r2SCAN+SOC run on Nb4GaGe in P4/mcc, (101) surface, 10.0 Å film finished: workfunction = 3.92 eV
PET-OMat-S (machine-learned potential) run on IrNi5(010) slab in Amm2, 3.8 Å thick film finished: specific surface energy = 2.41 J/m^2
optB86b-vdW run on TiTaNi2Si4 in Pmm2 finished: mean density of states in a window of roughly ±0.4 eV centred on EF = 0.629 states/eV per atom
DFT (PBEsol) run on BaCaMnTe3 in Cmcm, Bi substituting for Te (6-fold site), 1 in 18 (remark: not the ground state) finished: total spin magnetic moment of the cell = 29 Bohr magnetons, max. atomic spin moment ms = 4.186 Bohr magnetons
DFT (r2SCAN) run on Y4CuAg3Se8 in P3m1 finished: formation enthalpy = -1.42 eV/atom
DFT (r2SCAN) run on La3PAs2 in Immm finished: cell length a = 4.350 angstrom, length of lattice vector b = 6.156 angstrom, cell parameter along the c axis = 13.05 angstrom, density ρ = 5.677 g/cm^3, mean nearest-neighbour (NN) spacing = 3.062 angstrom, shortest interatomic distance d_min = 3.045 angstrom
DFT (PBEsol) run on MgLuAlO4(11-20) slab in R3m, 5.0 Å thick film finished: ionization energy = 5.25 eV
DFT (PBEsol) run on HfSn7B4N4 in Cm finished: average distance from Hf to its 5 nearest neighbors = 2.215 angstrom, average distance from Sn to its 5 nearest neighbors = 2.656 angstrom
DFT (r2SCAN) run on anti-NiAs-type niobium nitride, substitutional Y impurity at the Nb site (Y_Nb), site fraction 1/18 finished: mean density of states in a window of roughly ±0.4 eV centred on EF = 0.260 states/eV per atom
r2SCAN+D3(BJ)-ATM+SOC run on La2Pd3AuAs4 in P-4m2 finished: mean density of states in a window of roughly ±0.4 eV centred on EF = 0.355 states/eV per atom
hybrid DFT (HSE06) run on Y3Zn2Ga(110) slab in P4/mmm, 9.9 Å thick film finished: mean density of states in a window of roughly ±0.2 eV centred on EF = 0.827 states/eV per atom
DFT (r2SCAN) run on Sn3ZnO4 in Amm2, nanosheet, layer count 3 (remark: doubtful) finished: ionization energy = 4.00 eV
rVV10 run on Hf2SnS4Se2 in P3m1, substitutional P impurity at the S site (P_S) (site 4 of 4), site fraction 1/16 (remark: doubtful: the moment doesn't fit the electron count, so bands are partly filled on this k-mesh) finished: theoretical energy gap between occupied and unoccupied states = 0.000 eV
hybrid DFT (HSE06) run on KNa2P in Pmmn, (100) surface, 14.7 Å film finished: ionization energy = 3.44 eV
DFT (r2SCAN) run on Sc10Sb3As3 in P-62m, substitutional P impurity at the As site (P_As), site fraction 1/6 finished: ΔE_sub = 0.00 eV
hybrid DFT (HSE06) run on Hf3RuPd2(110) slab in P4/mmm, 9.0 Å thick film (remark: doubtful: it includes the strain energy of another functional's geometry) finished: specific surface energy = 1.66 J/m^2
hybrid DFT (HSE06) run on V6MoRu in P4/mmm, substitutional Mn impurity at the vanadium site (Mn_V) (site 1 of 3), site fraction 1/24 finished: mean density of states in a window of roughly ±0.4 eV centred on EF = 0.672 states/eV per atom
r2SCAN+SOC run on Nb2RuTe4(110) slab in C2/m, 3.5 Å thick film (remark: doubtful: it includes the strain energy of another functional's geometry) finished: specific surface energy = 0.79 J/m^2
DFT (r2SCAN) run on Sr5MgZn2 in Fmmm, neutral Mg vacancy (V_Mg), 32-atom simulation cell finished: average outward displacement of the defect's nearest neighbors = 0.005 angstrom, max. displacement of host atoms = 0.195 angstrom
HISS run on Cd5SSeTe3 in Cm finished: theoretical min. direct gap = 1.523 eV, directionally averaged hole effective mass (harmonic mean) = 0.421 m_e
WC run on Ni3AgSn3(010) slab in Cm, 6.1 Å thick film finished: mean density of states in a window of roughly ±0.2 eV centred on EF = 0.570 states/eV per atom
hybrid DFT (HSE06) run on Ta9Re2Si16 in C2, middle impurity pair finished: mean density of states in a window of roughly ±0.4 eV centred on EF = 0.290 states/eV per atom
DFT (r2SCAN) run on HfRh3Ge2(10-10) slab in P63/mmc, 11.0 Å thick film finished: mean density of states in a window of roughly ±0.2 eV centred on EF = 0.369 states/eV per atom
PET-MAD-S 1.6 (machine-learned potential) run on Ga4NAsPSb in C2 finished: ΔE_mix vs. I-42m Ga4NAs2Sb and I-42m Ga4NP2Sb = 1.053 meV per atom